Simulation summary

Within DFT-PBEsol, a (110) slab of monoclinic hafnium(IV) oxide (HfO₂) (C2/m) (8.9 Å thick layer) is found to have a surface formation energy of 0.91 J m⁻².

Within HISS, a (110) slab of tetragonal Sc₂PdAu (P4/mmm) (9.4 Å thick layer) (remark: doubtful: it includes the strain energy of another functional's geometry) is found to have a surface formation energy of 1.25 J m⁻².